YScV2O8 (I-4) by OFR2 -> energy of mixing from ScVO4 and YVO4 in the I41/a structure 11.27 meV/atom